DFT results

formula  functional  result
Pm-3m YMg (110)/Pnma GdAlO3 (001) interface  r²SCAN+rVV10  minimum atom–atom distance between film and substrate 2.12 Å; potential step due to the interface dipole 0.81 eV
Cmcm Fe3Al2Si4(001) on I4/mmm Ba2PbO4(112)  r²SCAN+rVV10  minimum atom–atom distance between film and substrate 1.61 Å; potential step due to the interface dipole 1.15 eV
Fd-3m LuIr2 (100)/Pnma CaSnO3 (100) interface  r²SCAN+rVV10  minimum atom–atom distance between film and substrate 2.03 Å; potential step due to the interface dipole -1.05 eV
I41/amd TiO2 (112)/P-43m Cu3VS4 (100) interface  r²SCAN+rVV10  minimum atom–atom distance between film and substrate 1.87 Å
Pm-3m ZrRu (111)/Pnma BaSi2O5 (100) interface  r²SCAN+rVV10  minimum atom–atom distance between film and substrate 2.23 Å; potential step due to the interface dipole 2.75 eV
P63/mmc Re (10-11)/P42/mbc SeO2 (100) interface  r²SCAN+rVV10  minimum atom–atom distance between film and substrate 1.90 Å; potential step due to the interface dipole -0.99 eV
P6/mmm LaCu2 (10-10)/F-43m TiPtGe (110) interface  r²SCAN+rVV10  minimum atom–atom distance between film and substrate 2.41 Å; potential step due to the interface dipole -0.14 eV
P-3m1 ZrTe2 (0001)/I-42d ZnSiAs2 (110) interface  r²SCAN+rVV10  minimum atom–atom distance between film and substrate 3.55 Å; potential step due to the interface dipole 0.04 eV